Calculated properties

Formula; Symmetry; Case; Functional; Remark; Substitutional energy [eV]
NbNiAl2; I-4m2; Si substituting for Al (site 2 of 2), 1 in 18; PW91; doubtful: it includes the strain energy of another functional's geometry; -0.10